crystal  space group  case  theory  remark  result
2H-moly disulfide  -  vacancy–Nb defect pair (V_S–Nb_Mo), 2H polytype, at the measured lattice, charge -1, atom: Nb with 5 S at 2.41 to 2.43 Å and 2 Mo at 3.09 Å, part of the defect  r2SCAN  the vacancy's electrons may be shared out unevenly  ground-state partial charge on niobium from Bader analysis 1.49 e
trimolybdenum silicide (Mo3Si)  Pm-3n  Nb dopant on a Si site  r2SCAN  -  net Bader charge of niobium 0.67 e; local magnetic moment on Nb 0 μ_B; trace of the relaxation volume tensor 8.2 Å³; d_min(Nb-Mo) 2.79 Å
Nb on Ta's site in amorphous Cu50Ta50  -  mean over sites  r2SCAN  a learned potential made the glass  Nb Bader charge 0.54 e; Bader volume of Nb 15.9 Å³; Nb magnetic moment 0 μ_B; nearest-neighbor distance of Nb 2.54 Å
TiAlN2  I41/amd  Nb dopant on an Al site, an ordered alloy  r2SCAN  -  net Bader charge of niobium 1.73 e; local magnetic moment on Nb 0 μ_B; trace of the relaxation volume tensor 4.9 Å³; d_min(Nb-N) 2.12 Å